First-principles data

Crystal	Space group	Case	Theory	Cleavage energy [J m-2]
Bi5SbTe9	Cm	sheet, 2 layers	PET-MAD-S 1.6+D3(BJ) (machine-learned potential)	0.33
HfZrS₂Te₂	Pm	freestanding sheet, number of layers: 2	PBE+D3(BJ)	0.46
ordered Sn₀.₇₅Ge₀.₂₅Se₂	P3̄m1	freestanding sheet, number of layers: 2	PET-MAD-S 1.6+D3(BJ) (machine-learned potential)	0.33
VSe2	P-3m1	sheet, 2 layers	vdW-DF	0.28
ordered PtS₀.₅Se₁.₅	Cm	freestanding sheet, layer count 1	LDA	0.47
Hg2SiO4	Fddd	sheet, 2 layers	LDA	0.86
HfPt3Se4Te4	P3m1	sheet, 2 layers	r2SCAN+D3(BJ)	0.47
SnGeSb₄Te₈	Cm	freestanding sheet, number of layers: 2	PBE+D3(BJ)	0.52
ordered Sb₂Se₁.₅Te₁.₅	Cm	freestanding sheet, layer count 1	PBE+D3(BJ)	0.43
In₂GaSeS₃	P3m1	freestanding sheet, number of layers: 2	r2SCAN+D3(BJ)	0.29
TiSn₄S₁₀	C2/m	freestanding sheet, layer count 1	PET-MAD-S 1.6+D3(BJ) (machine-learned potential)	0.32
ordered W₀.₅Mo₀.₅O₂	Cm	freestanding sheet, number of layers: 3	r2SCAN+D3(BJ)	0.46
WMoSe4	Pmma	sheet, 3 layers	PBE+D3(BJ)	0.59
BiSbSeTe₂	C2/m	freestanding sheet, layer count 1	PBE+D3(BJ)	0.43
WSSe	R3m	sheet, 1 layer	PBE+D3(BJ)	0.59
HfSn₃Se₈	P3̄m1	freestanding sheet, number of layers: 3	SevenNet-l3i5+D3(BJ) (machine-learned potential)	0.36
Bi₃SbTe₆	Cm	freestanding sheet, number of layers: 2	PBE+D3(BJ)	0.46
Sb₂Se₂Te	R3m	freestanding sheet, number of layers: 2	PBE+D3(BJ)	0.50
ordered Mg₀.₅Zn₀.₅I₂	P2/m	freestanding sheet, layer count 1	PET-MAD-S 1.6+D3(BJ) (machine-learned potential)	0.22
CdCl2	R-3m	sheet, 5 layers	PET-MAD-S 1.6+D3(BJ) (machine-learned potential)	0.24
NiPS4	C2/m	sheet, 2 layers	rVV10	0.40
TiSnS₄	P2/m	freestanding sheet, number of layers: 2	PBE+D3(BJ)	0.42
tetragonal BiOCl	-	freestanding sheet, layer count 1	MACE-MPA-0+D3(BJ) (machine-learned potential)	0.41
SrBiS₂F	P4/nmm	freestanding sheet, number of layers: 2	r2SCAN+D3(BJ)	0.59